Simulation summary

RPBE predicts that an adsorbed platinum cluster of 3 atoms on clean NiAl(110) (unreacted with the surface) (remark: the same calculation in r2SCAN+rVV10 missed its lab check) has a total energy difference, heaped or upright configuration minus flat-lying configuration of 1.62 eV. RPBE predicts that a 4-atom Sn cluster on Mo(110), with half a layer of O in threefold hollows (2×1) (unreacted with the surface) (remark: the same calculation in r2SCAN+rVV10 missed its lab check; a larger cell may hold a lower, longer shape) has a total energy difference, heaped or upright configuration minus flat-lying configuration of 0.36 eV. GGA-PBEsol gives W_2 cluster on graphene (unreacted with the surface) (remark: the same calculation in r2SCAN+rVV10 missed its lab check) a total energy difference, heaped or upright configuration minus flat-lying configuration of -0.12 eV. r2SCAN+rVV10 predicts that a 4-atom Bi cluster on the bare, p(2×2)-reconstructed Si(100) surface with buckled dimers (unreacted with the surface) (remark: this method missed its lab check) has a total energy difference, heaped or upright configuration minus flat-lying configuration of 0.73 eV. GGA-PBEsol gives a 4-atom Bi cluster on bare GaAs(110) (unreacted with the surface) (remark: the same calculation in r2SCAN+rVV10 missed its lab check) a total energy difference, heaped or upright configuration minus flat-lying configuration of 0.64 eV. HSE06+D3(BJ)//r2SCAN+rVV10 predicts that Al4 adsorbed on single-layer 1T-SnS2 (unreacted with the surface) (remark: the same calculation in r2SCAN+rVV10 missed its lab check; rests on an intact structure that is metastable against reacting with the surface; the flat form isn't level) has a total energy difference, heaped or upright configuration minus flat-lying configuration of 1.28 eV. r2SCAN+rVV10 gives a 4-atom Al cluster on TiN(111), with a full layer of F in the places of the next N (unreacted with the surface) (remark: this method missed its lab check; rests on an intact structure that is metastable against reacting with the surface; an idealized termination) a total energy difference, heaped or upright configuration minus flat-lying configuration of -0.06 eV. r2SCAN+rVV10 predicts that a 5-atom Mg cluster on bare rutile TiO2(110) (unreacted with the surface) (remark: this method missed its lab check; a larger cell may hold a lower, longer shape; depends on the slab's thickness) has a total energy difference, heaped or upright configuration minus flat-lying configuration of -0.08 eV.